- unsupported (111) nanosheet comprising 2 cationic layers of m-ZrO2 (P21/c), 49 Å² surface cell, 4 H2O added to each of the top and bottom faces: r2SCAN+rVV10 (remark: not checked against measurements) layer-averaged cation Bader charge (cation layer 1 from the surface, mean of top and bottom) 2.68 e
- slab model of the orthorhombic Pca21 Hf0.5Zr0.5O2 (100) surface (free-standing, 8 cation layers), polar c axis, alternating Hf and Zr planes, relaxed in-plane lattice parameters, as-cut areas used, clean surfaces labeled by the as-cut polarization: r2SCAN+rVV10 (remark: not checked against measurements; the film left that phase as it relaxed, and what it became depends on the search) mean Bader charge of the cations in cation layer 1 from the face the polarization points toward 2.61 e, mean Bader charge of the cations in cation layer 2 from the face the polarization points toward 2.65 e, mean Bader charge of the cations in cation layer 3 from the face the polarization points toward 2.66 e, mean Bader charge of the cations in cation layer 4 from the face the polarization points toward 2.66 e, mean Bader charge of the cations in cation layer 5 from the face the polarization points toward 2.66 e, mean Bader charge of the cations in cation layer 6 from the face the polarization points toward 2.66 e
- slab model of the orthorhombic Pca21 HfO2 (111) surface (free-standing, 5 cation layers), polar axis: c, supercell: 1×2, negative-to-positive face transfer: 1 O²⁻ per 90 Å²: r2SCAN+rVV10 (remark: not checked against measurements) mean Bader charge of the cations in cation layer 1 from the face the polarization points toward 2.63 e, mean Bader charge of the cations in cation layer 2 from the face the polarization points toward 2.66 e, mean Bader charge of the cations in cation layer 3 from the face the polarization points toward 2.67 e, mean Bader charge of the cations in cation layer 4 from the face the polarization points toward 2.67 e, mean Bader charge of the cations in cation layer 5 from the face the polarization points toward 2.63 e